DFT results

rhombohedral Li2TlAsI6 (space group R-3) was studied in PBE0, where its calculated band gap equals 3.26 eV.
orthorhombic CuW3 (space group Immm) (in the TiW3 lattice) was studied in MS0, where its calculated band gap equals 0.00 eV.
monoclinic InB3N4 (space group Cm) was studied in HSE06, where its calculated band gap equals 1.88 eV.
Within sX-LDA, orthorhombic KTlCdSnS4 (space group I222) is found to have a calculated band gap of 2.83 eV.
hexagonal Co3Si (space group P63/mmc) (+3% axial strain in the [0001] direction) was studied in HSE06, where its calculated band gap equals 0.00 eV. Experimentally, unstrained Co3Si (phase not stated) has a band gap of 0 eV (metallic, no gap).
Within r2SCAN, tetragonal LuCu2O4 (space group I41/a) (ε = +2% along [001], all other strain components zero) is found to have a calculated band gap of 0.00 eV.
Within HSE12, rhombohedral MgV2ZrO6 (space group R3) (nonmagnetic calculation) is found to have a calculated band gap of 1.10 eV.
double perovskite strontium aluminum tantalate (space group Fm-3m) (+1.5% biaxial strain in (110), no Poisson relaxation) was studied in HSE06, where its calculated band gap equals 4.68 eV.
Within HSE06, monoclinic PtAgCu2 (space group P2/m) is found to have a calculated band gap of 0.00 eV.
Within evGW@r²SCAN, triclinic C4H9NO2Te (space group P-1) is found to have a calculated band gap of 5.67 eV.
Within PBEsol, tetragonal CeCu2BiO2Se2 (space group P4mm) is found to have a calculated band gap of 0.00 eV.
Within DD-r²SCANH, rhombohedral CsRb4CuSb2 (space group R-3m) is found to have a calculated band gap of 1.77 eV.
Within GW (G0W0@r²SCAN), tetragonal AuCuBi2O2S2 (space group P-4m2) is found to have a calculated band gap of 0.79 eV.
rhombohedral V4TiC5 (space group R-3m) (under an applied pressure of 6 GPa) was studied in HSE06, where its calculated band gap equals 0.00 eV.
Within r2SCAN, L1₂-ordered Pt3Ag (+0.5% axial strain in the [110] direction) is found to have a calculated band gap of 0.00 eV.
Within LDA, 1T-silicon ditelluride (space group P-3m1) (-1.2% axial strain in the [1-100] direction) is found to have a calculated band gap of 0.00 eV.
Hf3Te2 (space group I4/mmm) (-1.2% biaxial strain in the (001) plane) was studied in HSE12, where its calculated band gap equals 0.00 eV.
cubic GdAu2Li (space group Fm-3m) was studied in LDA+U, where its calculated band gap equals 0.00 eV.
tetragonal CsNa2SbSe4 (space group I-42m) was studied in HSE06, where its calculated band gap equals 2.73 eV.
Within HSEsol, rhombohedral GdAlH6 (space group R-3m) is found to have a calculated band gap of 2.57 eV.
triclinic C10H4Cl2N2S (space group P-1) (under an applied pressure of 3 GPa) was studied in rVV10, where its calculated band gap equals 1.17 eV.
tetragonal LaCo2As2 (space group I4/mmm) was studied in r2SCAN, where its calculated band gap equals 0.00 eV.
rhombohedral Pb7SSe5Te (space group R3m) was studied in HSE06, where its calculated band gap equals 0.87 eV.
Within HSE06, tetragonal ordered CaHf0.5Ti0.5O3 (space group I4/m) (ε = +2.4% along [100], all other strain components zero) is found to have a calculated band gap of 4.45 eV.